Computed values

Q: What does hybrid DFT (HSE06) give for V_O defect in the interface region of a-HfO2 on a-InGaZn4O7 (6.7 Å into the amorphous InGaZn4O7 from interface 1, at a site bonded to 2 Ga + 1 Zn) (remark: one site in one model; one charge is only metastable; not converged with the cell's size; a lower structure may be missing; this method missed its lab check)?
A: The Et − Ev (+2/+1), a-InGaZn4O7 is 4.13 eV, the depth of the (+2/+1) defect level below the conduction band edge of amorphous InGaZn4O7 is -1.66 eV, the Et − Ev (+2/+1), a-HfO2 is 3.82 eV and the depth of the (+2/+1) defect level below the conduction band edge of amorphous HfO2 is 1.73 eV.

Q: What does TASK give for V_O defect in the interface region of a-Al2O3 on a-InGaZn4O7 (0.4 Å into the amorphous Al2O3 from interface 2, at a site bonded to 2 Al + 1 In) (remark: one site in one model; one charge is only metastable; a nearby site is lower; a lower state of another sort isn't counted; includes a wider rearrangement of the stack; not converged with the cell's size; an unsure charge correction; a lower structure may be missing; the same calculation in HSE06 missed its lab check)?
A: The Et − Ev (+2/+1), a-InGaZn4O7 is 2.41 eV.